LaCo2SiP (space group I4mm), C substituting for P, 1 in 5 by HSE → D(E) averaged from about 0.4 eV below to about 0.4 eV above E_F 0.207 states/eV per atom, spin polarization around the Fermi energy 45.70 %, total magnetization of the cell 14.79 Bohr magnetons, max. atomic spin moment m_s 1.703 Bohr magnetons
hexagonal GaCuAg (space group No. 187), In dopant on a Ga site (In_{Ga}), 1 out of 12 by r²SCAN (remark: doubtful) → D(E) averaged from about 0.4 eV below to about 0.4 eV above E_F 0.276 states/eV per atom
monoclinic SnLa4SbSe2 (space group No. 10), neutral vacant La site (Va_{La}) (next to 1 Sb, 3 Se and 2 Sn), 32-atom supercell by r2SCAN+D3(BJ)+SOC → D(E) averaged from about 0.4 eV below to about 0.4 eV above E_F 0.346 states/eV per atom
Co9Ag7 (space group P3m1) by r²SCAN → D(E) averaged from about 0.4 eV below to about 0.4 eV above E_F 0.663 states/eV per atom, spin polarization around the Fermi energy -60.93 %, max. atomic spin moment m_s 2.034 Bohr magnetons
Ba2Ag2NiO2Se2 (space group I4/mmm) by optPBE-vdW → D(E) averaged from about 0.4 eV below to about 0.4 eV above E_F 0.619 states/eV per atom, spin polarization around the Fermi energy -46.18 %, max. atomic spin moment m_s 0.943 Bohr magnetons
L12 Cu3Pt, Zr dopant on a Cu site (Zr_{Cu}), 1 out of 24 by r²SCAN → D(E) averaged from about 0.4 eV below to about 0.4 eV above E_F 0.310 states/eV per atom
tetragonal Al2Cu5Ni (space group No. 123), neutral antisite Cu on the Al sublattice (Cu_{Al}) (next to 8 Cu and 4 Ni), 32-atom supercell by r²SCAN → D(E) averaged from about 0.4 eV below to about 0.4 eV above E_F 0.363 states/eV per atom
hexagonal Zr3Hf2Sb3 (space group No. 193), neutral vacant Sb site (Va_{Sb}), 32-atom supercell by HSE → D(E) averaged from about 0.4 eV below to about 0.4 eV above E_F 0.576 states/eV per atom